[r²SCAN molecular dynamics] reconstructed bare monoclinic HfO2(001) with O then replaced by S at 8.5 per nm², recoil ejection of HfS4 from the surface, outward-normal kick to the whole HfS4 group incl. shared ligands, 2 Hf-O and 7 S-Hf bonds to the surface, Hf 1.38 Å below the highest atom, 1.06 nm² cell, 0 K, one trajectory, 17.59 eV recoil, departing fragment = kicked atoms plus ligands that stayed on them, minus any that broke away: perpendicular kinetic energy of the ejecting fragment, t = 173.79 fs = 1.85 eV, perpendicular kinetic energy of the ejecting fragment, t = 194.79 fs = 1.59 eV, perpendicular kinetic energy of the ejecting fragment, t = 242.64 fs = 1.21 eV, perpendicular kinetic energy of the ejecting fragment, t = 296.81 fs = 0.97 eV